tetragonal FeSb2O6(100) slab [P42/mnm, tetragonal], film thickness 9.4 Å
functional: HSE06
magnetic moment per atom: 0.45 μB/atom

Cs2TlMnCl6, slab cut parallel to the (110) plane, thickness ≈ 8 Å, indices referred to the ordered cell
functional: PBEsol
magnetic moment per atom: 0.40 μB/atom

tetragonal RhNi(100) slab [I41/amd, tetragonal], film thickness 3.6 Å
functional: r²SCAN+SOC
magnetic moment per atom: 0.99 μB/atom

orthorhombic Pt3Ni(110) slab [Pmmm, orthorhombic], film thickness 8.8 Å
functional: EV93
magnetic moment per atom: 0.47 μB/atom

orthorhombic VO2 [Pbca, orthorhombic]
functional: PBEsol
magnetic moment per atom: 0.33 μB/atom

cubic Ba2RuAlO6 [Fm-3m, cubic]
functional: LDA (VWN)
remark: not the ground state
magnetic moment per atom: 0.24 μB/atom

tetragonal Ba2CoN2(001) slab [I4/mmm, tetragonal], film thickness 19.0 Å
functional: r2SCAN
magnetic moment per atom: 0.59 μB/atom

Zr2CrZn [P4/mmm], (110) surface, 11.5 Å film
functional: PBEsol
magnetic moment per atom: 0.26 μB/atom